* Zr4Cu3P8 in P-4m2, No. 115: DFT (r2SCAN) 450 nm reflectance 48 %, 550 nm reflectance 52 %, 633 nm reflectance 54 %, 650 nm reflectance 55 %
* RaAg2SiS4 in I222, No. 23: r²SCAN shifted to the HSE06 gap calculated onset–gap separation (E_onset − E_gap) 1.37 eV, direct absorption onset at α = 10 μm⁻¹ 3.85 eV, direct optical absorption coefficient α at λ = 589 nm 0.00 per μm, η_max of an ideal 0.5 μm thick solar cell (direct transitions only) 2.8 %
* PdSnTe in Pca21, No. 29: DFT (r2SCAN) unscreened Drude plasma energy 1.59 eV, lowest principal unscreened plasma frequency 1.44 eV, lowest plasmon excitation energy 15.67 eV, solar-weighted absorptance of an optically thick sample 42 %, T_lum (film thickness 10 nm) 15 %, width of the hyperbolic frequency range 0.00 eV
* Li2BaV2O7 in R32, No. 155: r²SCAN shifted to the HSE06 gap direct absorption onset at α = 1 μm⁻¹ 5.13 eV, calculated onset–gap separation (E_onset − E_gap) 0.02 eV, direct absorption onset at α = 10 μm⁻¹ 5.20 eV, direct optical absorption coefficient α at λ = 589 nm 0.00 per μm, η_max of an ideal 0.5 μm thick solar cell (direct transitions only) 0.0 %